Computed values

Formula  Space group  Case  Functional  Remark  Result
TaN  P-62m  Sn on N's site, rich limits set by the pure elements or spontaneous vacancies, ignoring other compounds  r2SCAN  not checked against measurements; may not be converged with the cell's size  solution energy of Sn under Ta-rich conditions, relative to bulk Sn 9.06 eV; solution energy of Sn under N-rich conditions, relative to bulk Sn 11.76 eV
amorphous Ga-Zn oxide (Ga:Zn = 2:1)  -  O atom (bonded to 2 Ga and 1 Zn at 1.84 to 2.04 Å), defect-free, quenched sample 8  r²SCAN with semicore states  such values missed their lab check; a learned potential made the glass  nuclear quadrupole coupling constant C_Q of ¹⁷O 5.24 MHz
gaseous H2CN  -  name: methaniminyl radical  binary-encounter-Bethe (BEB) theory on G0W0 levels//ωB97X-D3(BJ)  not checked against measurements  electron energy at the ionization cross section maximum 81 eV
bare GaN (10-10) substrate  -  I atom (in H2ISi; bonded to Si, and to Ga of the surface) of reacted SiH2I2 (split into H2ISi (on Ga and N) and I (on Ga)), coverage 1.01 per nm²  HSE06 ΔSCF on r²SCAN+rVV10 geometries  not checked against measurements; other products may be lower  ΔBE(I 3d5/2) vs. I bonded to Si in SiH2I2(g) -1.14 eV
AlCl2 adsorbed on Rh(111) precovered with 9.9 AlCl per nm²  -  1.01 nm² cell  optB88-vdW//rev-vdW-DF2  the same calculation in rev-vdW-DF2 missed its lab check on clean surfaces; an adsorbed state may be short-lived  ΔEf (vs. Al(s), HCl(g), H2(g)) -2.83 eV
gaseous GeCl(NH2)3  -  name: triaminochlorogermane  binary-encounter-Bethe (BEB) theory on G0W0 levels//ωB97X-D3(BJ)  not checked against measurements  total ionization cross section at an incident electron energy of 12 eV 0.578 Å²; total ionization cross section at an incident electron energy of 15 eV 2.32 Å²; total ionization cross section at an incident electron energy of 20 eV 5.59 Å²; total ionization cross section at an incident electron energy of 30 eV 10.3 Å²; total ionization cross section at an incident electron energy of 50 eV 14.2 Å²; total ionization cross section at an incident electron energy of 70 eV 14.9 Å²
HfSiO4  I41/amd  Y on Hf's site next to interstitial H, charge +1, spin 1/2, about C1 symmetry, nucleus: Y with 8 O at 2.14 to 2.63 Å and 1 H at 2.62 Å, part of the defect, 2.63 Å from the atom with the most spin  PBEsol on HSE06 geometries  the isotropic part lacks core polarization  A_iso(⁸⁹Y) 1.68 MHz; A_dip(⁸⁹Y) (A∥ = A_iso + 2A_dip) -0.83 MHz
Si-centred dangling bond with O₂Si back-bonds near the interface of SiO2 grown on Si(111)  -  1.4 Å into the amorphous SiO2 from interface 1, total charge 0, reaction: Si• + HF → Si-F + H  r2SCAN  one path at one site in one model; the released atom ends up bonded, not free; not checked against measurements  ΔEIS vs. DB⁰ + HF(g) -0.21 eV; saddle-point energy relative to the neutral dangling bond and HF at infinite separation -0.10 eV
monoclinic hafnia  P21/c  pair made of a copper interstitial and an indium-on-hafnium substitution (Cu_i–In_Hf), in its lowest form at each charge  DD-r²SCAN  not checked against measurements  minimum principal component of the elastic dipole tensor, charge state +2, Fermi level at the valence band maximum (positive for expansion) 5.6 eV; middle of the three eigenvalues of the elastic dipole P, charge state q = +2, Fermi level pinned at the VBM, P > 0 for expansion 11.4 eV; largest principal value of the elastic dipole tensor in charge state +2 with the Fermi level at the VBM (positive for lattice expansion) 15.5 eV
Cl adatom (single, isolated) on monolayer h-BN  -  -  transition-state theory on r²SCAN+rVV10  this method missed its lab check on barriers  single-path hopping rate in the most favourable direction at 25 °C 1.2e+08 s⁻¹; single-path hopping rate in the most favourable direction at 100 °C 9.3e+08 s⁻¹; single-path hopping rate in the most favourable direction at 250 °C 9.5e+09 s⁻¹; single-path hopping rate in the most favourable direction at 400 °C 3.4e+10 s⁻¹
β-gallium(III) oxide  C2/m  pair made of a beryllium-on-gallium substitution and an aluminum-on-gallium substitution (Be_Ga–Al_Ga), charge -1, on the Ga site with 6 O at 1.94 to 2.07 Å and the Ga site with 4 O at 1.84 to 1.87 Å, atom: O with 1 Be at 1.84 Å, 2 Ga at 1.98 to 2.07 Å and 1 Al at 1.99 Å, 1.8 Å from the defect  r2SCAN  -  O Bader charge q (ground state) -1.48 e; defect-induced change in the Bader charge on oxygen -0.17 e
hexagonal lanthana  -  pair made of an yttrium-on-lanthanum substitution and an yttrium-on-lanthanum substitution (Y_La–Y_La), charge +1, spin 1/2, about Cs symmetry, nucleus: Y with 7 O at 2.22 to 2.89 Å, part of the defect, 2.56 Å from the atom with the most spin, mean of 2 alike  DD-PBE0 on HSE06 geometries  -  net unpaired spin inside the atomic Voronoi polyhedron -0.011 electrons
cubic diamond (carbon)  -  substitutional gallium impurity (Ga_C), charge +1, spin 1, about C3v symmetry, nucleus: C with 4 C at 1.52 to 1.55 Å, 2.34 Å from the atom with the most spin, mean of 3 alike  r²SCAN on HSE06 geometries  probably depends on the cell's size  net unpaired spin inside the atomic Voronoi polyhedron 0.028 electrons
monolayer MgCl2 on monolayer ZrS2 (parallel, AbC AbC stacking)  -  sites lettered from the bottom, anions in capitals, strained to a common lattice  rev-vdW-DF2  not checked against measurements  interlayer spacing d (between the facing atomic planes) 3.032 Å; electrostatic potential of the top vacuum region relative to the bottom one 107.5 mV; rigid-layer shear mode frequency 20.6 cm⁻¹; layer-breathing phonon frequency with the layers treated as rigid 41.9 cm⁻¹
1L-TaOBr2 in the NbOI2-type phase  -  relaxed from a polar start  r²SCAN+rVV10  not checked against measurements; it has no polar well  d(Ta–O) for 6-fold coordinated Ta 1.92 Å; shortest Ta–Br interatomic distance for Ta with 6 neighbours 2.58 Å; maximum Ta-Br distance for Ta with 6 neighbors 2.67 Å
Hf2=O• dangling bond near the a-HfO2/1L MoS2 interface  -  1.2 Å into the amorphous HfO2 from interface 1, total charge 0, reaction: O-H + H′2 → O-H′ + HH′  HSE06+D3(BJ)  one path at one site in one model; not checked against measurements  Ea,fwd 1.25 eV; reverse barrier 1.25 eV; reaction energy ΔEr (EFS − EIS) 0.00 eV
amorphous In-Ga-Zn oxide (In:Ga:Zn = 1:4:1)  -  O atom (bonded to 3 Ga; 3.14 Å from the defect) at interstitial H (charge -1; as H on metal; nearest metals Zn at 1.8 Å, In at 1.9 Å, Ga at 2.9 Å, Zn at 2.9 Å and In at 3.1 Å)  r2SCAN  not checked against measurements; a learned potential made the glass; usually not the lowest form at this charge; without the cell's charged background, about 0.2 eV higher per unit of positive charge; with the core hole its sign may differ  initial-state chemical shift of the O 1s binding energy from its mean in the defect-free film 0.01 eV; change in the atom's initial-state O 1s binding energy on introducing the defect 0.13 eV
CH3CH2I* → C2H5* + I* on Ru(0001) precovered with 2.0 CH2CHCHCH2/nm²  -  1.02 nm² cell  RPBE//rev-vdW-DF2  not checked against measurements  reaction energy E_rxn, non-interacting separate adsorbates -1.32 eV
perovskite SrZrO3 supercell of 8 formula units with 1 Sr replaced by Bi and another 1 by Li  -  lowest arrangement found, stress-free, space group Pm  PBEsol  not checked against measurements  minimum Γ-point optical phonon wavenumber (40-atom cell, without LO/TO splitting) 57 cm⁻¹; maximum zone-center optical frequency ω_max for the 40-atom cell excluding LO-TO splitting 771 cm⁻¹
N_O near the a-Al2O3/a-In3GaZn2O8 interface  -  6.9 Å into the amorphous In3GaZn2O8 from interface 1, at a site bonded to 1 Ga + 1 In + 2 Zn  r2SCAN  one site in one model; shallow levels aren't counted; includes a wider rearrangement of the stack; a more oxidized form may be more stable  energetically favored charge state with the Fermi level at the top of the valence band of amorphous In3GaZn2O8 5 e; stable charge state at the CBM of amorphous In3GaZn2O8 -1 e
amorphous oxide with a metal composition of In:Ga:Zn = 1:1:2  -  Ga atom (neighbours O at 1.82, 1.85 and 1.86 Å; nearest metal Ga at 3.04 Å; 1.89 Å from the defect) with the most spin in its sphere at an O vacancy with one H 2.2 Å away (charge 0; as H on metal; the missing O was bonded to 2 Ga and 1 Zn; the metals nearest to the vacant site are Ga at 1.9 Å, Zn at 2.5 Å, Ga at 2.7 Å, Zn at 3.1 Å and Zn at 3.2 Å)  r2SCAN  not checked against measurements; a learned potential made the glass; this method's Ga and In couplings were 30 to 70% too small in two measured radicals; the isotropic part lacks core polarization; this form is never the stable one in HSE06  ⁶⁹Ga isotropic hyperfine coupling constant 2074 MHz; principal ⁶⁹Ga hyperfine coupling constant of smallest magnitude 2000 MHz; ⁶⁹Ga hyperfine tensor eigenvalue of second-largest magnitude 2001 MHz; gallium-69 principal hyperfine parameter A of largest magnitude 2221 MHz
sublimation Sr2(iPr-guan)4(s) → Sr2(iPr-guan)4(g)  -  molecular crystal, space group P-1, 2 formula units per primitive cell  r²SCAN+rVV10//rev-vdW-DF2  the same calculation in rev-vdW-DF2 missed its lab check on differences between like compounds  E_sub (no ZPE or thermal corrections) 203.4 kJ mol⁻¹; latent heat of sublimation at 298 K, estimated by subtracting 2RT from the static energy 198.5 kJ mol⁻¹
the gas-phase insertion TaBr5 + SiHCl → Ta(SiHBrCl)Br4  -  -  ωB97X-D3(BJ)  -  Ta–Br bond distance (reacting bond, first reactant) 2.46 Å; Mayer bond order of the reacting Ta-Br bond in the first reactant 1.15; Hirshfeld atomic charge on tantalum in reactant 1 0.48 e
gaseous WCl5(thf)  -  name: pentachloro(tetrahydrofuran)tungsten  ωB97M-V//ωB97X-D3(BJ)  -  W 5d contribution to the orbital occupied by the extra electron at the optimized anion geometry 67 %; Cl 3p contribution to the orbital occupied by the extra electron at the optimized anion geometry 29 %; root-mean-square radius of the excess electron's orbital at the optimized anion geometry 1.7 Å